Simulation summary

compound & symmetry & method & result \\
\hline
Sc5RuPt4 & P4/mmm & r2SCAN & C11 215 GPa; C12 113 GPa; C13 131 GPa; C33 192 GPa; C44 59.5 GPa; C66 59.4 GPa \\
HfNbZn2 & P4/mmm & r2SCAN & C11 204 GPa; C12 103 GPa; C13 104 GPa; C33 183 GPa; C44 109 GPa; C66 33.9 GPa \\
BiRuO4 & Pc & r2SCAN & C11 171 GPa; C12 108 GPa; C13 86.3 GPa; C22 214 GPa; C23 125 GPa; C33 287 GPa \\
FeCr2Ti3(PO4)6 & P1 & r2SCAN+U & C45 3.5 GPa; C46 4.2 GPa; C56 1.5 GPa \\
Sc6InAl & P4/mmm & r2SCAN & C11 112 GPa; C12 43.3 GPa; C13 42.9 GPa; C33 111 GPa; C44 51.3 GPa; C66 52.4 GPa \\
Au3Sn2Ge2 & C2/m & r2SCAN & C44 35.3 GPa; C55 9.4 GPa; C66 9.5 GPa; C15 9.2 GPa; C25 -3.3 GPa; C35 -3.2 GPa \\
Ni9Pt2Cu & P4/mmm & r2SCAN & C11 303 GPa; C12 172 GPa; C13 176 GPa; C33 292 GPa; C44 127 GPa; C66 126 GPa \\
Fe3RhAs4 & Pm & r2SCAN & C44 66.7 GPa; C55 92.7 GPa; C66 95.5 GPa; C15 -2.3 GPa; C25 -6.2 GPa; C35 -0.5 GPa \\
CaNb3O6 & Immm & r2SCAN & C44 113 GPa; C55 68.5 GPa; C66 93.2 GPa \\
BaNi2Al9 & P6/mmm & r2SCAN & C11 149 GPa; C12 67.9 GPa; C13 42.5 GPa; C33 169 GPa; C44 62.5 GPa \\
ScAgGe & P-62m & r2SCAN & C11 180 GPa; C12 59.3 GPa; C13 69.5 GPa; C33 167 GPa; C44 66.3 GPa \\
BaSnVF6 & P1 & r2SCAN+U & C11 71.5 GPa; C12 42.3 GPa; C13 33.5 GPa; C22 84.6 GPa; C23 31.5 GPa; C33 55.4 GPa \\